DFT results

| Crystal | Space group | Case | Method | Remark | Work function [eV] | lab value |
|---|---|---|---|---|---|---|
| Sc3Se(001) | Cmcm | t_film = 16.9 Å | hybrid DFT (HSE06) | - | 3.14 | - |
| Ta3AsP2(11-20) | P-6m2 | t_film = 6.6 Å | DFT-PBEsol | doubtful | 4.51 | - |
| Hf2Se (dihafnium selenide) | - | slab model of the (0001) surface, ca. 12 Å thick, outermost hafnium exchanged for tin | r2SCAN+SOC | doubtful | 3.26 | - |
| ZrAl2Si(100) | I4/mmm | t_film = 3.8 Å | DFT (r2SCAN) | - | 4.43 | - |
| MnAu3(0001) | P63/mmc | t_film = 4.7 Å | DFT (r2SCAN) | not the ground state | 4.80 | - |
| LaPdAuGe2 | - | slab model of the (100) surface, around 9 Å in thickness, indices relative to the ordered structure's axes, outermost Au exchanged for Cd | DFT (r2SCAN) | - | 4.10 | - |
| Ag3In2Sn2(110) | C2/m | t_film = 9.0 Å | rev-vdW-DF2 | - | 4.38 | - |
| ScFeSi | - | slab model of the (100) surface, around 10 Å in thickness, indices relative to the ordered structure's axes, outermost Fe exchanged for Mn | DFT-PBEsol | - | 4.02 | - |
| IrPt3Ni3 | R-3 | (10-11) surface, 11.0 Å film | DFT-PBEsol | - | 5.40 | - |
| AuAgSn2(001) | P21/m | t_film = 14.1 Å | DFT-PBEsol | - | 4.19 | - |
| ScTiNi2(110) | P4/mmm | t_film = 8.5 Å | BEEF-vdW | - | 3.73 | - |
| LaIr2GaGe(100) | P4/nmm | t_film = 6.3 Å | HISS | - | 3.96 | - |
| CoO | P63mc | (10-10) surface, 9.3 Å film | DFT-PBEsol | not the ground state | 5.58 | CoO (Fm-3m): work function 4.6 eV (photoemission spectroscopy) |
| La2Sc4Ge3O2(101) | I4/mmm | t_film = 12.6 Å | HSE12s | - | 2.67 | - |
| Nb8Fe(010) | Fmmm | t_film = 9.7 Å | DFT (LDA) | - | 4.22 | - |
| Ta3Ga2N(001) | P4132 | t_film = 7.0 Å | DFT-PBEsol | - | 4.07 | - |
| LaIr2In2(100) | I4/mmm | t_film = 6.4 Å | BEEF-vdW | - | 4.20 | - |
| Y4CN(110) | Imma | t_film = 10.0 Å | hybrid DFT (HSE06) | - | 2.52 | - |
| ZrPtGe(001) | Pnma | t_film = 11.5 Å | r2SCAN+SOC | - | 4.05 | - |
| Y2ScGe2(100) | P4/mbm | t_film = 7.3 Å | HISS | - | 3.11 | - |
| ZrCoGe(010) | Pnma | t_film = 5.8 Å | r2SCAN+rVV10 | - | 4.30 | - |
| Sc2Se | - | slab model of the (100) surface, ca. 7 Å thick, outermost scandium exchanged for silver | DFT-PBEsol | - | 4.17 | - |
| CaPdAgZn(11-20) | R3m | t_film = 8.8 Å | hybrid DFT (HSE06) | - | 3.67 | - |
| HfCo2B2(100) | I4/mmm | t_film = 3.4 Å | DFT (r2SCAN) | - | 4.27 | - |
| CoNi4Cu5(100) | C2/m | t_film = 12.4 Å | WC | - | 4.26 | - |
| FeCo5Pd(11-20) | R3m | t_film = 5.1 Å | DFT-PBEsol | - | 4.47 | - |
| Co2Al(100) | Cmmm | t_film = 8.0 Å | DFT (r2SCAN) | doubtful | 4.79 | - |
| NiCuIn4(101) | P4/mmm | t_film = 10.7 Å | DFT (LDA) | - | 4.28 | - |
| V3CoNi2(110) | P4/mmm | t_film = 3.5 Å | DFT (r2SCAN) | - | 4.34 | - |
| TiNiSnS3 | - | Bi-on-Sn substitution in a sheet, sublattice concentration 1/6 | mBEEF | doubtful | 4.63 | - |
| tetragonal yttrium disilicide(110) | - | t_film = 11.1 Å | rev-vdW-DF2 | - | 4.08 | YSi2 (phase not stated): work function 3 eV |
| Hf2AgCu(110) | P4mm | t_film = 9.4 Å | r2SCAN+SOC | - | 4.29 | - |